First-principles data

With AM05, we obtain for LiNbO2 (P6_3/mmc) (-3% strain applied along the [11-20] axis) a calculated direct band gap of 1.444 eV.
Calculations on Ca2Cu2BiAs (P-6m2) with mBEEF yield a volume per atom of 22.6 Å³/atom.
With PBEsol, we obtain for Ga3AlN3As (P3m1) a frequency of the lowest Γ-point optical mode (negative values denote imaginary frequencies) of 59.70 cm^-1.
With vdW-DF-C09, we obtain for LaGa2AlSb4 (C2/m) a ΔHf of -0.21 eV atom⁻¹.
With HSE06, we obtain for TiTaAl2 (P2/m) (remark: without LO-TO splitting) a top zone-centre optical mode of 338 cm^-1.
With r2SCAN, we obtain for Sr2HfSe4 (I4/mmm) (on the lattice of Ba2HfSe4) an average nearest-neighbor distance of 2.782 Å and a mean Sr-site bond distance (CN = 9) of 3.530 Å.
Calculations on Zr3ScFe2Pd2 (I4mm) with PBEsol yield a N(E) within ~0.4 eV of EF of 0.803 states/eV per atom, a spin polarisation near the Fermi level of 12.77 %, an isotropic shear modulus μ (Hill approximation) of 39.21 GPa, a Young's modulus E in the Hill approximation of 107.8 GPa, a max. Γ phonon freq. (computed cell) of 258.2 cm^-1 and a largest atomic spin magnetic moment of 0.916 Bohr magnetons.
With r²SCAN+SOC, we obtain for Ge3Sb4 (Fd-3m) a calculated band gap Eg of 0.00 eV.
With PBEsol, we obtain for Zr3NbPd8 (C2/m) (remark: without LO-TO splitting) a top zone-centre optical mode of 205 cm^-1.
With vdW-DF-cx, we obtain for HfSc3Pd2Au6 (I4mm) (remark: doubtful: it includes the strain energy of another functional's geometry) a ΔE_mix vs. P4mm Sc2PdAu3 and P4mm Hf2PdAu3 of -0.883 meV/atom.
With HSE06, we obtain for Ti2Sn (I4/mmm) a N(E) within ~0.2 eV of EF of 0.790 states/eV per atom and an average electron speed at the Fermi level of 2.220 10⁵ m/s.
With r2SCAN, we obtain for AgCuCdSiTe4 (I-4) (+2% biaxial strain in (110), no Poisson relaxation) (remark: without LO-TO splitting) a top zone-centre optical mode of 330 cm^-1.
With HSE06, we obtain for Cu3In3SeS5 (P31m) a N(E) within ~0.4 eV of EF of 0.076 states/eV per atom.
With r2SCAN, we obtain for VFeSb (P6_3/mmc) (+1.5% strain applied along the [1-100] axis) (remark: doubtful: the cells may differ in a second way, such as a distortion that only some of them made, so their differences needn't come from the stated change) a volume per atom of 15.5 Å³/atom.
Calculations on β-InSe (P6_3/mmc) with optB88-vdW yield a frequency of the lowest Γ-point optical mode (negative values denote imaginary frequencies) of 17.53 cm^-1.
Calculations on BaPdAgCd (R3m) with PBEsol (remark: without LO-TO splitting) yield a top zone-centre optical mode of 168 cm^-1.